| Formula | Space group | Method | Volume [Å³ per atom] |
|---|---|---|---|
| hexagonal Ga2Pt2Te5 | P63/mmc, No. 194 | r2SCAN+rVV10 | 26.7 |